Calculated properties

## free-standing (111) slab of polar orthorhombic (Pca21) HfO2 with 6 cation layers, polar axis c, with 1 × (OH⁻ added on the positive face and H⁺ added on the negative face), doped with 2 N for O and 1 O vacancy per 45 Å² cell, dopants in the outermost cation layer at the polarization's negative face
r²SCAN+rVV10 results
remark: not checked against measurements; includes a lasting rearrangement of the host
mean number of cations bound to NH: 3
mean bond length of NH: 2.30 Å
mean Bader charge of NH: -1.25 e
mean number of cations bound to N: 3
mean bond length of N: 2.100 Å
mean Bader charge of N: -1.67 e

## MoOCl4* → MoOCl3* + Cl* on Mo(110) precovered with 14.3 Al/nm², surface cell area 1.12 nm²
harmonic transition-state theory on RPBE//rev-vdW-DF2 results
remark: may be too fast, as any rise to the separated fragments isn't counted
log10 of the reaction probability per collision from the gas (300 °C): 0.0

## amorphous In-Ga-Zn oxide (In:Ga:Zn = 1:3:6), Zn atom (bonded to 4 O; 3.95 Å from the defect) at interstitial H (charge +1; as a hydroxyl; nearest metals Zn at 2.5 Å, Zn at 2.5 Å, Zn at 2.6 Å, Ga at 3.1 Å and In at 3.6 Å)
LAK on r²SCAN geometries results
remark: such values missed their lab check; a learned potential made the glass; includes a lasting rearrangement of the glass
quadrupole coupling C_Q of ⁶⁷Zn: -11.7 MHz

## porous organosilicate glass (SiCOH) with a CH3:Si ratio of 2:3 (Si27C18O45H54 model), reaction Si-CH3 + HBr → Si-Br + CH4 of one molecule with one Si-CH3 bond, a single typical 1.84 Å bond between the attacked Si (bound to 3 O, 1 C) and the leaving C (bound to 3 H, 1 Si, angles to the bond 110°, 110°, 112°)
r²SCAN+rVV10 results
remark: barely checked against measurements; the glass is a bond-switching model; probably about 0.2 eV too low, to judge by coupled cluster on molecules
transition-state energy (relative to the free gas and the empty glass): 1.60 eV
activation barrier (from the molecule's lowest state beside the bond): 1.93 eV

## gaseous AlOF, name: fluorooxoaluminium
binary-encounter-Bethe (BEB) theory on Hartree-Fock orbitals with an ωB97M-V threshold results
remark: this method missed its lab check
peak total electron-impact ionization cross section: 5.44 Å²

## elemental silicon (Si) in No. 227, tungsten replacing silicon at the Shockley partial of 90° character, Burgers vector 1/6⟨112⟩, line along ⟨110⟩, glide plane (111), core structure: glide set, with the single-period reconstruction, one defect per 15.4 Å of line
r2SCAN meta-GGA results
remark: this method missed its lab check; the clean core has a lower form, which was corrected for
binding energy to the dislocation (positive if they attract, Fermi level 0.08 eV above the valence band): 1.22 eV
binding energy to the dislocation (positive if they attract, Fermi level 0.59 eV above the valence band): 1.37 eV

## diamond-cubic Ge in Fd-3m, Nb on Ge's site, neutral, 1 unpaired electron, Nb relaxed off the site, like an interstitial beside a vacancy
HSE06 (partly with r²SCAN force constants) + T-matrix and Boltzmann transport results
remark: the same calculation in r2SCAN missed its lab check; leaves out scattering by the defect's spin or reorientation; rough, as its electronic state depends on the k-points
lattice thermal conductivity at 300 K (1e17 defects/cm³): 66.3 W/(m K)
lattice thermal conductivity at 300 K (1e18 defects/cm³): 64.9 W/(m K)
lattice thermal conductivity at 300 K (1e19 defects/cm³): 55.2 W/(m K)
lattice thermal conductivity at 300 K (1e20 defects/cm³): 30.7 W/(m K)

## thermal ALD of TiSi2 on Si-terminated C49-TiSi2(021) (axes a < c < b) from Ti(N(CH3)2)3Cp, then SiH3CH3, doses: 10 Pa for 2 s then 100 Pa for 10 s, with 5 s purges
a mean-field microkinetic model on rev-vdW-DF2 (worse than guessing on published processes) results
remark: this model missed its lab check; the model has no sink for the precursor's carbon, so any that stays limits growth; no growth of TiSi2, with solid SiC favoured; that may be false, as this functional puts deposition too far uphill
net Si growth per cycle (200 °C): 0.00 atoms/nm²
net Ti growth per cycle (200 °C): 0.00 atoms/nm²
net Si growth per cycle (300 °C): 0.00 atoms/nm²
net Ti growth per cycle (300 °C): 0.00 atoms/nm²
net Si growth per cycle (400 °C): 0.00 atoms/nm²
net Ti growth per cycle (400 °C): 0.00 atoms/nm²

## CH3CH2I* → CH2CH2I* + H* on Ir(111) precovered with 4.8 I/nm², surface cell area 1.03 nm²
RPBE//rev-vdW-DF2 results
remark: not checked against measurements
reaction energy (each species adsorbed separately): 0.52 eV

## Al(CH3)F/Rh(100) adsorption system
rev-vdW-DF2 results
shortest bond from adsorbate Al to surface Rh: 2.47 Å
shortest bond from adsorbate C to surface Rh: 2.30 Å
Al-C bond length within the adsorbate: 2.25 Å
longest C-H bond length within the adsorbate: 1.13 Å
Al-F bond length within the adsorbate: 1.67 Å

## H interstitial in amorphous In-Ga-Zn-O (In:Ga:Zn = 1:4:1), 174-atom supercell, sample 6
r²SCAN + transition-state theory results
remark: a learned potential made the glass; the activation energy is too high, to judge by measurements
activation energy of the defect's diffusivity (charge +1, 100 to 400 °C): 1.32 eV
log10 of the diffusivity's Arrhenius prefactor in cm²/s (charge +1, 100 to 400 °C): -1.1

## bilayer of GaSe-type GaInSe2 (Se-Ga-In-Se from the bottom) on ZrSe2 in AbC BaaB stacking, stacking listed bottom to top, anions in uppercase, layers strained to a common in-plane lattice constant
rev-vdW-DF2 results
remark: not checked against measurements
electrostatic potential step (vacuum above minus below): -299.8 mV
interlayer shear mode of rigid layers: 11.4 cm-1
interlayer breathing mode of rigid layers: 26.8 cm-1

## a Si dangling bond (backed by three Si) near the interface of HfO2 on Si(001), 0.6 Å into the Si from interface 1, the upper (001) face of Si against HfO2, total charge -1, reaction: Si-H + H in a bond of the channel → bare Si + H2
HSE06 + transition-state theory with a kT/h prefactor results
remark: one path at one site in one model; this method missed its lab check
log10 of the zero-point-corrected forward rate per second (at 125 °C): 3.4
log10 of the zero-point-corrected forward rate per second (at 400 °C): 7.5

## hexagonal gallium mononitride, complex formed by a Cd atom occupying a Ga lattice site and a Sc atom occupying a Ga lattice site, charge 0, spin 1/2, about Cs symmetry, nucleus: N with 3 Ga at 1.95 Å and 1 Cd at 2.28 Å, with the most spin
r²SCAN on HSE06 geometries results
quadrupole coupling eQVzz/h of ¹⁴N: 2.34 MHz
net spin on the atom (in its Voronoi cell): 0.415 electrons

## layered hexagonal (held flat) BeO with Mg on 4.17% of the cation sites, stress-free, one quasi-random Be46Mg2O48 cell
r²SCAN+rVV10 results
remark: not checked against measurements
energy relative to the wurtzite phase: 285.3 meV per formula unit

## bare Cu(111), O atom (bonded to C and Si) of intact adsorbed SiMe(OMe)3, coverage 1.14 per nm²
r²SCAN ΔSCF on r²SCAN+rVV10 geometries results
remark: its lab check passed, but had no case like this; the hole is probably overscreened in this small cell; a charge-transfer final state, so the main line may lie higher
core-level O 1s binding energy (from the Fermi level, calibrated to one measured line): 533.30 eV

## 3C-carborundum in No. 216, complex formed by C on the Si site and a N atom occupying a C lattice site, 3C polytype, charge 0, spin 1/2, about C3v symmetry, nucleus: C with 4 Si at 1.88 to 1.89 Å, 5.12 Å from the atom with the most spin
HSE06 hybrid DFT results
isotropic ¹³C hyperfine coupling a: 9.56 MHz
axial ¹³C hyperfine coupling b (A∥ = a + 2b): 0.12 MHz
net spin on the atom (in its Voronoi cell): 0.002 electrons
net s spin on the atom (in its PAW sphere): 0.001 electrons
net p spin on the atom (in its PAW sphere): 0.001 electrons

## gaseous CdH2, name: cadmium dihydride
binary-encounter-Bethe (BEB) theory on G0W0 levels//ωB97X-D3(BJ) results
remark: this method missed its lab check
peak total electron-impact ionization cross section: 5.55 Å²

## polar Pca2_1 ZrO2(001) slab between the Ti faces of two TiN(111) electrodes shorted together, 8 cation planes thick, rock-salt TiN strained to fit the film, abrupt single-domain model, polarization counted from cubic fluorite, with 1/2 O removed for each outermost cation at its top interface, polarized away from the top interface
r²SCAN+rVV10 results
remark: the same calculation in HSE06 missed its lab check
electron barrier (interface that the polarization points away from): 0.83 eV
electron barrier (interface that the polarization points toward): 0.60 eV
hole barrier (interface that the polarization points away from): 3.61 eV
hole barrier (interface that the polarization points toward): 3.85 eV

## Ru/o-ZrO2/Ru stack in short circuit ((111)-oriented Pca2_1 film, (0001)-oriented metal), 6 cation planes thick, hcp Ru strained to fit the film, abrupt single-domain model, polarization counted from cubic fluorite, with 1/2 H added for each outermost cation at its top interface, polarized away from the top interface, at the interface that the polarization points away from
r²SCAN+rVV10 results
remark: not checked against measurements
areal density of contacts from the film's H to the electrode's Ru: 4.4 per nm²
shortest length of contacts from the film's H to the electrode's Ru: 1.62 Å
mean length of contacts from the film's H to the electrode's Ru: 1.62 Å
areal density of contacts from the film's O to the electrode's Ru: 8.8 per nm²
shortest length of contacts from the film's O to the electrode's Ru: 1.99 Å
mean length of contacts from the film's O to the electrode's Ru: 2.17 Å

## BaTiO3/BaZrO3 superlattice (perovskite structure, (110) orientation), 3/1 cation-layer stacking, stress-free
HSE06 on r²SCAN+rVV10 geometries results
remark: not checked against measurements
energy relative to 0.75 perovskite BaTiO3 + 0.25 perovskite BaZrO3: 10.9 meV per formula unit

## Al(CH3CH(CH2)CH3)I* ⟶ AlI* + CH3CH(CH2)CH3* over the Al termination of D023-type ZrAl3(110)
optB88-vdW//rev-vdW-DF2 results
remark: the same calculation in rev-vdW-DF2 missed its lab check
activation barrier from the adsorbed reactant: 0.51 eV

## wurtzite aluminium nitride, As atom occupying a N lattice site, overall spin moment 1 μB when the defect charge is +1, 0 μB when it is 0
DD-r²SCAN results
remark: such values missed their lab check
relaxation energy (charge +1, from the geometry of charge 0): 0.77 eV
Huang Rhys factor (charge +1, from the geometry of charge 0): 16
effective phonon energy (charge +1, along the +1/0 configuration coordinate): 41 meV
relaxation energy (charge 0, from the geometry of charge +1): 0.91 eV
Huang Rhys factor (charge 0, from the geometry of charge +1): 16
effective phonon energy (charge 0, along the +1/0 configuration coordinate): 51 meV

## amorphous ternary oxide containing indium and gallium in a mole ratio of 3 to 1, Ga atom (with a share of the trapped electrons; neighbours O at 1.88, 1.90 and 1.95 Å; nearest metal In at 2.61 Å; 2.33 Å from the defect) at interstitial H (charge -1; as a hydroxyl; nearest metals Ga at 2.3 Å, In at 2.4 Å, Ga at 2.6 Å, In at 2.6 Å and In at 3.4 Å)
r2SCAN meta-GGA results
remark: a learned potential made the glass; it may ionize in a larger cell; metals trap two of the electrons, and in HSE06 such forms are almost never as stable as charge +1
gain of s electrons in the atom's sphere (relative to the same atom without the defect): 0.17

## clean hexagonal La2O3(0001), Cl atom (bonded to 2 La of the surface) of reacted SiHCl3 (split into Cl2HSi (on La and O) and Cl (on La)), coverage = 0.83/nm2
r²SCAN ΔSCF on r²SCAN+rVV10 geometries results
remark: not checked against measurements; other products may be lower
initial-state part of the Cl 2p3/2 shift (relative to Cl bonded to Si in gaseous SiHCl3): -2.58 eV

## interstitial O in amorphous Ga-Zn oxide (Ga:Zn = 2:1), at a site where it rests at charge 0 as a peroxide ion, with O bonded to Ga at 1.96 Å, Zn at 2.02 Å, and O bonded to Zn at 1.98 Å, Ga at 1.98 Å
DD-PBE0 results
remark: a learned potential made the glass; not checked against measurements, and a related check on crystals missed; a single hole may be bound too weakly; one site in one model; includes a lasting rearrangement of the glass
transition level below conduction band (0/-1): 1.64 eV
transition level below conduction band (-1/-2): 2.80 eV
transition level above valence band (0/-1): 2.85 eV
transition level above valence band (-1/-2): 1.69 eV

## the reaction Al(CH3)3Cl* + WO2Cl* → Al(CH3)2Cl* + WO2(CH3)Cl* on W(110)
harmonic transition-state theory on optB88-vdW//rev-vdW-DF2 results
remark: the same calculation in rev-vdW-DF2 missed its lab check on barriers; a bond is so stretched that an adsorbate may be little more than its pieces; only an estimate, as no saddle converged
log10 of the forward rate constant in s⁻¹ (200 °C, per site at unit coverages): 1.2
log10 of the forward rate constant in s⁻¹ (300 °C, per site at unit coverages): 3.1
log10 of the forward rate constant in s⁻¹ (400 °C, per site at unit coverages): 4.4

## the gas-phase abstraction Sc(N(CH3)2)3 + OH → Sc(CH3NCH2)(N(CH3)2)2 + H2O
ωB97X-D3(BJ) results
C-H distance (reacting bond in the first reactant): 1.11 Å
C-H Mayer bond order (reacting bond in the first reactant): 0.95
Hirshfeld charge on the Sc in the first reactant: 0.68 e
Hirshfeld charge on the C at the reaction site in the first reactant: -0.07 e

## intermediate in the aqueous cleavage of the Si-B bond of SiH2(OH)-BH3⁻ (a cluster model of boron-doped silicon) by acid hydrolysis with H3O⁺, 3 further explicit waters, etchant at 1 mol/L, direct path with no adduct; at this point: with the bond whole
ωB97M-V/SMD//B3LYP-D4 results
Si-B Wiberg bond order (bond to the leaving group): 0.36
intrinsic atomic orbital charge on the central Si: 1.25 e
intrinsic atomic orbital charge on the leaving B: -0.34 e

## the reactant complex of the gas-phase protolysis W(CH3)6 + N2H4 → W(NH2NH)(CH3)5 + CH4, singlet
r²SCAN-D4//ωB97X-D3(BJ) results
remark: not checked against measurements
enthalpy at 298 K relative to the separated reactants: -43.4 kJ/mol

## cubic indium monophosphide in No. 216, complex formed by a Mg atom occupying an In lattice site and the P vacancy, charge +1, spin 1/2, about C3v symmetry, nucleus: P with 4 In at 2.55 to 2.56 Å, 6.31 Å from the atom with the most spin, mean of 6 alike
DD-PBE0 on HSE06 geometries results
remark: this charge is never the stable one; the isotropic part lacks core polarization
isotropic ³¹P hyperfine coupling a: 14.3 MHz
axial ³¹P hyperfine coupling b (A∥ = a + 2b): 1.34 MHz

## luzonite Ga3AlAs4 in P-43m, Be on Al's site, an ordered alloy
DD-RSH-CAM + a hydrogenic model with r²SCAN's band mass results
remark: this method missed its lab check
transition level above valence band (0/-1): 0.04 eV
transition level below conduction band (0/-1): 1.85 eV